According to rev-vdW-DF2//r²SCAN+rVV10, the removal of one surface atom as CO2(g) on initially bare 4H-SiC(112̄0) slab + 14.9 O nm⁻² (1.07 nm² surface cell) (remark: not checked against measurements; a lower structure may exist; a rebuilt layer, which a real surface needn't reach; an upper bound) has a removal energy of the most easily removed site found, with surface species providing any ligands of 3.88 eV.
At the HSE06//r²SCAN+rVV10 level, the removal of one surface atom as AlF3(g) on α-Al₂O₃(11̄02) following HF adsorption on the bare surface to θ = 6.6 nm⁻² (1.22 nm² surface cell) (remark: not checked against measurements; an upper bound) shows a removal energy of the most easily removed site found, with surface species providing any ligands of 4.21 eV.
At the HSE06//r²SCAN+rVV10 level, the removal of one surface atom as SiF4(g) on α-cristobalite SiO₂(101) in reconstructed form, with surface NH₂, after adsorption of 4.9 HF per nm² (1.63 nm² surface cell) (remark: not checked against measurements; an upper bound; the surface is metastable, as it has a lower form) shows a removal energy of the most easily removed site found, with surface species providing any ligands of 4.67 eV.
According to r²SCAN+rVV10, the removal of one surface atom as Pd(g) on F adsorbed on clean Pd(111), coverage 30.5 nm⁻² (0.79 nm² surface cell) (remark: not checked against measurements; a rebuilt layer, which a real surface needn't reach; an upper bound; its electronic state is in doubt) has a removal energy of the most easily removed site found, with surface species providing any ligands of 4.34 eV.
According to rev-vdW-DF2//r²SCAN+rVV10, the removal of one surface atom as Zr(g) on ZrN(100) surface carrying 4.8 adsorbed sulfur atoms per nm², with no adsorbates beforehand (0.84 nm² surface cell) (remark: not checked against measurements; a rebuilt layer, which a real surface needn't reach; an upper bound) has a removal energy of the most easily removed site found, with surface species providing any ligands of 9.22 eV.
At the r²SCAN+rVV10 level, the removal of one surface atom as H2O(g) on fluorinated anatase TiO2(101), with 5.2 terminal F and 5.2 bridging F per nm², after adsorbing 3.4 HF per nm² (1.16 nm² cell) (remark: not checked against measurements; a rebuilt layer, which a real surface needn't reach; an upper bound) shows a removal energy of the most easily removed site found, with surface species providing any ligands of 1.29 eV.
At the rev-vdW-DF2//r²SCAN+rVV10 level, the removal of one surface atom as GaF(g) on initially bare GaAs(110), after adsorbing 13.3 F per nm² (1.35 nm² cell) (remark: not checked against measurements; a rebuilt layer, which a real surface needn't reach; an upper bound) shows a removal energy of the most easily removed site found, with surface species providing any ligands of 3.53 eV.
At the RPBE//r²SCAN+rVV10 level, the removal of one surface atom as NbO2(g) on O adsorbed on clean Nb(110), coverage 19.6 nm⁻² (0.92 nm² surface cell) (remark: not checked against measurements; a rebuilt layer, which a real surface needn't reach; an upper bound) shows a removal energy of the most easily removed site found, with surface species providing any ligands of 7.58 eV.
At the RPBE//r²SCAN+rVV10 level, the removal of one surface atom as NH3(g) on GaN (101̄0) slab with every top Ga bonded to one NH₂ and every top N to one H, plus 6.1 adsorbed HCl per nm² (0.99 nm² surface cell) (remark: not checked against measurements; an upper bound) shows a removal energy of the most easily removed site found, with surface species providing any ligands of -0.05 eV.
According to rev-vdW-DF2//r²SCAN+rVV10, the removal of one surface atom as W(g) on S adsorbed on clean W(110), coverage 7.1 nm⁻² (0.85 nm² surface cell) (remark: not checked against measurements; an upper bound) has a removal energy of the most easily removed site found, with surface species providing any ligands of 9.49 eV.
According to RPBE//r²SCAN+rVV10, the removal of one surface atom as Co(g) on Cl adsorbed on clean Co(0001), coverage 6.3 nm⁻² (0.63 nm² surface cell) (remark: not checked against measurements; an upper bound) has a removal energy of the most easily removed site found, with surface species providing any ligands of 5.14 eV.
According to rev-vdW-DF2//r²SCAN+rVV10, the removal of one surface atom as SrCl2(g) on TiO₂-terminated tetragonal SrTiO₃(001), initially clean, with 14.9 HCl nm⁻² adsorbed (1.21 nm² surface cell) (remark: not checked against measurements; a rebuilt layer, which a real surface needn't reach; an upper bound) has a removal energy of the most easily removed site found, with surface species providing any ligands of 4.26 eV.
At the rev-vdW-DF2//r²SCAN+rVV10 level, the removal of one surface atom as PBr3(g) on InP(110) surface carrying 4.1 adsorbed bromine atoms per nm², with no adsorbates beforehand (1.47 nm² surface cell) (remark: not checked against measurements; a rebuilt layer, which a real surface needn't reach; an upper bound) shows a removal energy of the most easily removed site found, with surface species providing any ligands of 5.35 eV.
According to HSE06//r²SCAN+rVV10, the removal of one surface atom as SiH4(g) on initially bare Si₀.₅Ge₀.₅(100)-p(2×2) with buckled dimers after adsorption of 4.9 H per nm² (1.23 nm² surface cell) (remark: not checked against measurements; an upper bound; one random arrangement of the alloy) has a removal energy of the most easily removed site found, with surface species providing any ligands of 4.13 eV.
At the HSE06//r²SCAN+rVV10 level, the removal of one surface atom as YBr3(g) on surface obtained by adsorbing 9.3 HBr per nm² on the bare (111) face of bixbyite-structured Y₂O₃ (1.94 nm² surface cell) (remark: not checked against measurements; a rebuilt layer, which a real surface needn't reach; an upper bound) shows a removal energy of the most easily removed site found, with surface species providing any ligands of 1.78 eV.
According to rev-vdW-DF2//r²SCAN+rVV10, the removal of one surface atom as LaCl3(g) on hexagonal La₂O₃(0001), originally bare, after O-to-Cl substitution of 7.5 O per nm² at 2 Cl per replaced O (1.20 nm² surface cell) (remark: not checked against measurements; a rebuilt layer, which a real surface needn't reach; an upper bound) has a removal energy of the most easily removed site found, with surface species providing any ligands of 4.82 eV.
According to r²SCAN+rVV10, the removal of one surface atom as Ru(g) on RuAl(110) surface carrying 12.0 adsorbed chlorine atoms per nm², with no adsorbates beforehand (1.00 nm² surface cell) (remark: not checked against measurements; a rebuilt layer, which a real surface needn't reach; an upper bound; r2SCAN+rVV10's magnetism here may be an artefact) has a removal energy of the most easily removed site found, with surface species providing any ligands of 8.11 eV.
At the rev-vdW-DF2//r²SCAN+rVV10 level, the removal of one surface atom as V(g) on bare VN(100) (0.67 nm² cell) (remark: not checked against measurements; an upper bound; its electronic state is in doubt) shows a removal energy of the most easily removed site found, with surface species providing any ligands of 8.02 eV.
At the rev-vdW-DF2//r²SCAN+rVV10 level, the removal of one surface atom as RuCl3(g) on Cl adsorbed on clean Ru(101̄0), coverage 4.4 nm⁻² (0.92 nm² surface cell) (remark: not checked against measurements; an upper bound; its electronic state is in doubt; r2SCAN+rVV10's magnetism here may be an artefact) shows a removal energy of the most easily removed site found, with surface species providing any ligands of 9.15 eV.
At the RPBE//r²SCAN+rVV10 level, the removal of one surface atom as NH3(g) on β-Si₃N₄(101̄0) (4.5 NH₂ nm⁻², 4.5 NH nm⁻²) covered with 0.8 nm⁻² of adsorbed HCl (1.32 nm² surface cell) (remark: not checked against measurements; an upper bound) shows a removal energy of the most easily removed site found, with surface species providing any ligands of 0.93 eV.
According to r²SCAN+rVV10, the removal of one surface atom as Ta(g) on initially bare Ta(110), after adsorbing 3.3 O per nm² (0.92 nm² cell) (remark: not checked against measurements; an upper bound) has a removal energy of the most easily removed site found, with surface species providing any ligands of 9.78 eV.
At the r²SCAN+rVV10 level, the removal of one surface atom as GeCl2(g) on Ge(111), each top Ge atom capped by one Cl, after adsorption of 1.6 Cl nm⁻² (1.25 nm² surface cell) (remark: not checked against measurements; a rebuilt layer, which a real surface needn't reach; an upper bound) shows a removal energy of the most easily removed site found, with surface species providing any ligands of 1.36 eV.
According to rev-vdW-DF2//r²SCAN+rVV10, the removal of one surface atom as H2O(g) on rearranged form of bare monoclinic ZrO2(001), after adsorbing 2.8 HCl per nm² (1.07 nm² cell) (remark: not checked against measurements; a rebuilt layer, which a real surface needn't reach; an upper bound) has a removal energy of the most easily removed site found, with surface species providing any ligands of 1.81 eV.
At the HSE06//r²SCAN+rVV10 level, the removal of one surface atom as HfCl4(g) on amorphous HfO₂ with 7.5 HCl nm⁻² adsorbed on the clean surface (1.20 nm² surface cell) (remark: not checked against measurements; a rebuilt layer, which a real surface needn't reach; an upper bound; one patch of a glass that a learned potential made) shows a removal energy of the most easily removed site found, with surface species providing any ligands of 1.31 eV.